formula & symmetry & case & functional & result \\
\hline
iridium nickel oxide IrNiO₄ & I4₁md, tetragonal & (110) surface plane, thickness t = 4.4 Å & DFT-PBEsol & specific surface energy 1.52 J/m2 \\
Y3Rh2Au3 & - & (10-10) film, about 12 Å thick (on the ordered crystal's own axes), with Pd for the outermost Rh & hybrid DFT (HSE06) & WF 3.37 eV \\
Mg₆CuGa₂ intermetallic & P-62m, hexagonal & - & DFT-PBEsol & density of states within about 0.4 eV of the Fermi energy 0.364 states/eV per atom \\
ordered In₀.₈₇₅Al₀.₁₂₅P₀.₅As₀.₅ & Cmm2, orthorhombic & neutral P-on-As antisite defect (next to 4 In), supercell of 32 atoms & M08-HX & theoretical max. energy gap near EF 3.300 eV; theoretical energy separation between the highest filled and lowest empty states 3.300 eV \\
chalcopyrite zinc silicon phosphide & I-42d, tetragonal & Br replacing P, 1 out of 16 & DFT (r2SCAN) & lattice parameter a 5.378 Å; lattice parameter c 10.65 Å; average of the 4 shortest interatomic distances from the doping site 2.644 Å; relative change in mean atomic volume 1.911 % \\
ZrTaCo₄ intermetallic & F-43m, cubic & - & BEEF-vdW & theoretical band gap 0.00 eV \\
magnesium zinc oxide MgZn₂O₃ & P-3m1, trigonal & (10-10) surface plane, thickness t = 7.8 Å & hybrid DFT (HSE06) & ionization potential 6.82 eV \\
CaAg2SiSe4 & I222 & - & SevenNet-0 (machine-learned potential) & mean atomic volume 24.9 Å^3/atom \\